Calculated properties

thiophene adsorbed on dried amorphous SiO2, with strained, exposed Si and 1.4 free OH per nm², 0.69 intact molecules per nm²; HSE06-D3//r2SCAN+rVV10 (remark: the same calculation in r2SCAN+rVV10 missed its lab check; one small patch, and a learned potential made the glass; the surface is metastable, as it has a lower form); energy of adsorption, negative when adsorption is favorable -0.73 eV